DFT results

Calculations on Ta [Im-3m] ([100] tensile test at a constant confining pressure of 8 GPa, other stresses relaxed, stress and strain measured from the hydrostatically compressed state) with DFT-r2SCAN yield a length of the most stretched Ta–Ta bond at 20% tensile strain of 3.915 Å.